Simulation summary

Task: estimate the vdW-DF2 result for the (110) face of cubic FeRu2Ta (Fm-3m, cubic) (8.6 Å thick film).
Answer: surface energy 2.04 J m-2

Q: What does PBEsol give for the (110) surface of Fe4Al3Si (P4/mmm) (6.0 Å film)?
A: The surface energy is 2.44 J m-2.

Q: What does optB88-vdW give for a neutral germanium vacancy (next to 2 Ge and 2 Si) in triclinic ordered Si0.5Ge0.5 (P-1, triclinic) (Si-rich environment, 32 atoms per supercell) (remark: doubtful: it includes the strain energy of another functional's geometry)?
A: The formation energy E_f is 2.81 eV.

Q: What does r2SCAN give for the (110) face of tetragonal Ba2Se3 (I41md, tetragonal) (12.8 Å thick film)?
A: The electron affinity χ is 3.43 eV.